Calculated properties

DFT-HSE06 gives K$_{3}$ReO$_{5}$ in P3$_{1}$21 a volume of 17.7 Å³ per atom.
r²SCAN, against HSE06's band edges gives a H$_{\mathrm{i}}$ center in Y$_{2}$SiO$_{4}$Te in Pbcm a donor transition level below the conduction band minimum of 1.63 eV, an acceptor ionization energy ΔE$_{A}$ from the valence band edge of 1.14 eV, an ionization energy of the deepest defect level, measured from the nearer band edge of 1.14 eV and a ΔE$_{form}$(H_i, q = +1) at the VBM of 0.95 eV.
DFT-r2SCAN gives Zr$_{6}$ZnSb$_{2}$ in P-62m a volume of 22.0 Å³ per atom.
DFT-r2SCAN predicts that Ho$_{5}$Th$_{3}$Ir$_{2}$Al$_{2}$ in F-43m has a bulk modulus B of 77 GPa.
DFT-r2SCAN gives Ba$_{12}$TiO$_{8}$(O$_{2}$)$_{6}$ in I4/mmm a volume of 17.7 Å³ per atom.
r²SCAN+rVV10 predicts that Li$_{2}$LuYTe$_{4}$ in P2/m has a net magnetic moment μ of 0.00 Bohr magnetons per atom.
BEEF-vdW predicts that PtSnTe in Pbca has a density of 9.77 g/cm^3, a decomposition energy (negative if stable) of -49 meV/atom and a total DOS at the Fermi energy of 0.14 per eV per atom.
r²SCAN+U predicts that Ba$_{3}$ScTi$_{2}$O$_{9}$ in Cmcm has a formation energy per atom of -3.35 eV per atom.
r²SCAN+U, scaled to measurement gives SrCaBe(SO$_{4}$)F$_{4}$ in I-4m2 a Mn²⁺ emission energy (r2SCAN+U) of 2.74 eV.
r²SCAN+U gives Ag$_{2}$MoO$_{5}$ in C2/c a largest site-resolved magnetic moment of 0.29 μB, a spontaneous magnetization of 0.00 T and an E(lowest non-FM order) − E(FM) of -6 meV per magnetic atom.
DFT-r2SCAN predicts that the (100) surface of LaIr2Ga2 in P4/nmm has a work function φ of 3.89 eV.
DFT-r2SCAN gives rock salt ScSe a formation energy per atom of -1.80 eV per atom.
DFT-r2SCAN gives Cs$_{2}$Zr$_{9}$Ru$_{12}$Al$_{5}$Sb$_{2}$ in P-4m2 a net magnetic moment μ of 0.00 Bohr magnetons per atom.
DFT-r2SCAN gives YZrN$_{2}$(10-14) surface in R-3m a specific surface energy of 1.35 J m-2.
r²SCAN+rVV10 predicts that ordered Cd$_{0.5}$Zn$_{0.5}$S in R32 has a net magnetic moment μ of 0.00 Bohr magnetons per atom.
DFT-r2SCAN gives NbW$_{3}$Mo$_{2}$ in Imma a bulk modulus B of 279 GPa.
G0W0 with the Wannier-Mott model (from r²SCAN) gives Li3NdAs2 in P-3m1 (remark: with the binding by the Wannier-Mott model) a lowest direct excitonic transition energy from G₀W₀ and the Bethe–Salpeter equation of 1.65 eV.
r²SCAN+rVV10 gives SiB$_{6}$CP$_{6}$(0001) surface in R3m (remark: may be polar) a specific surface energy of 2.63 J m-2.
DFT-r2SCAN predicts that AcInO3 in R3c has a net magnetic moment μ of 0.00 Bohr magnetons per atom.
DFT-r2SCAN gives Mn$_{2}$CrAl in Fm-3m a G-modulus of 62 GPa and a Young modulus of 152 GPa.
r²SCAN+rVV10 predicts that Hf$_{8}$Si$_{7}$Se$_{9}$ in P-4m2 has a volume of 18.2 Å³ per atom.
r²SCAN+rVV10 predicts that Ba$_{2}$Nd$_{2}$Bi$_{3}$ in R-3m has a formation energy per atom of -1.03 eV per atom.
r²SCAN+U predicts that Ag$_{3}$BiRu$_{2}$(SO$_{4}$)$_{6}$ in C2 has a density of 4.51 g/cm^3 and a decomposition energy (negative if stable) of -19 meV/atom.
r²SCAN+rVV10 predicts that the (0001) surface of CdIn2Se4 in R-3m has a specific surface energy of 0.13 J m-2.